DFT results

crystal; space group; theory; result
LiMgPt2; P-6m2; DFT-PBEsol; "phonon contribution to the resistivity at T = 300 K along the best-conducting axis 5.22 μΩ-cm; ρ_max/ρ_min over crystal directions 1.39; Ziman resistivity ρe-ph at T = 77 K 1.05 μΩ-cm; temperature coefficient of the phonon-limited resistivity at 300 K 0.36 % per K; Drude relaxation time at 300 K 17.6 fs; plasma frequency (PBEsol) 6.95 eV"
Ag2ICl; P3m1; DD-RSH-CAM with spin-orbit coupling; theoretical energy gap 3.01 eV
Ti2Si2N5; R-3m; r2SCAN+rVV10; volume 10.0 Å^3/atom
hydrogen chloride; P63/m; r2SCAN+rVV10; theoretical energy gap 6.21 eV